| Compound | Symmetry | Case | Theory | Remark | Surface energy γ [J/m²] |
|---|---|---|---|---|---|
| HfTaC2(110) slab | P4/nmm | 11.3-Å-thick slab | hybrid DFT (HSE06) | doubtful: it includes the strain energy of another functional's geometry | 1.67 |